Calculations on Cu2As (Fm-3m) with HSE12 yield a calculated band gap of 0.0 eV. With HSE, we obtain for ordered Mg0.5Zn0.25Cd0.25Se (Cm) a calculated band gap of 2.6 eV. Experimentally, unstrained AlN (zincblende, F-43m) has a band gap of 5.34 eV. With DSH, we obtain for cubic aluminium nitride (F-43m) (under biaxial strain of +3% in the (001) plane, other dimensions fixed) a calculated band gap of 5.2 eV. With HSE, we obtain for Cs2SeI4 (I4/mmm) a calculated band gap of 2.3 eV. With mBEEF, we obtain for WCo5 (P-62m) a calculated band gap of 0.0 eV. Calculations on Ti2Ge5C7 (R3m) with WC yield a calculated band gap of 0.8 eV. Calculations on MoTiSi4C6 (Pmm2) with TPSS yield a calculated band gap of 0.0 eV. Calculations on ZrTl2F6 (P-3m1) ((0001)-plane biaxial strain: +1%) with vdW-DF2 yield a calculated band gap of 5.1 eV.